Compound, System, Theory, Remark, Result
bcc Mo bicrystal with Mn at its Σ3 (110) twist boundary, one solute atom per 0.84 nm², r2SCAN, not checked against measurements, free-surface segregation energy from a substitutional site in bulk Mo (negative if bound) (solute at its most stable site on either fracture surface) -0.61 eV
"Cu at the Mo/TiN coincidence phase boundary, (110) plane of Mo against the Ti-terminated (111) plane of TiN", "one solute atom per 0.98 nm², matched at 14:13 surface cells, rotated by 0.8°, TiN strained by 0.2% and -2.7%", r2SCAN, "not checked against measurements; an idealized interface, with no sites tried inside the TiN", free-surface segregation energy from a substitutional site in bulk Mo (negative if bound) (solute on the TiN fracture surface) -0.81 eV